Calculated properties

rev-vdW-DF2 gives N<sub>2</sub>H<sub>4</sub>* → 2 NH<sub>2</sub>* over iridium(111) bearing 1.2 (EtCp) per nm² (slab cell with a surface area of 1.61 nm²) (remark: this method missed its lab check on clean surfaces' barriers; any barrier to entering the layer is left out) an energy of the transition state relative to the gas-phase reactant of -1.06 eV.
RPBE//rev-vdW-DF2 gives HCOOH* → HCOO* + H* on Ru(0001) precovered with 5.9 CH<sub>3</sub>/nm² (slab cell with a surface area of 1.02 nm²) (remark: any barrier to entering the layer is left out) an energy of the transition state relative to the gas-phase reactant of 0.25 eV.
RPBE//rev-vdW-DF2 gives the reaction MoO2I2* → MoO2I* + I* on Mo(110) precovered with 14.3 Zn per nm² (1.12 nm² cell) (remark: the top lies below the separated reactants or products) an energy of the transition state relative to the gas-phase reactant of 0.05 eV and an energy of the transition state less that on the clean surface, both relative to the gas of 3.74 eV.
rev-vdW-DF2 gives the reaction CH<sub>3</sub>CH<sub>2</sub>I* → CH<sub>2</sub>CH<sub>2</sub>I* + H* on Rh(111) precovered with 1.3 hfac per nm² (1.57 nm² cell, hfac: hexafluoroacetylacetonate) (remark: this method missed its lab check on clean surfaces' barriers; any barrier to entering the layer is left out; further bonds break past the saddle) an energy of the transition state relative to the gas-phase reactant of -0.83 eV.
rev-vdW-DF2 gives the fragmentation of surface-bound SiCl<sub>3</sub>OH into SiCl<sub>3</sub> and OH adsorbates on Si-terminated Mo<sub>3</sub>Si(110) after preadsorption of 11.8 × 10¹⁴ O atoms/cm² (slab cell with a surface area of 1.35 nm²) (remark: this method missed its lab check on clean surfaces' barriers; the layer has a lower arrangement that the search missed; the surface itself rearranges; only an estimate, as no saddle converged) an energy of the transition state relative to the gas-phase reactant of 0.98 eV and an energy of the transition state less that on the clean surface, both relative to the gas of 1.29 eV.
r2SCAN+rVV10//rev-vdW-DF2 predicts that the dissociation of adsorbed SiHCl<sub>3</sub> into adsorbed SiCl<sub>3</sub> and H on the Si-terminated C54-TiSi<sub>2</sub>(111) surface precovered with 4.4 CH<sub>3</sub>CH(CH<sub>3</sub>)O/nm² (slab cell with a surface area of 1.36 nm²) (remark: the same calculation in rev-vdW-DF2 missed its lab check on clean surfaces' barriers; the layer has a lower arrangement that the search missed; the barrier may be too high, as the path starts above the reactants' lowest state; the surface itself rearranges; counts from the reactant's rearranged layer; the top may be too high, as its layer is in a higher form than the reactant's; the search may have missed a lower arrangement of the layer; the barrier may be too low, as DFT didn't follow the whole path) has an energy of the transition state relative to the gas-phase reactant of 1.49 eV.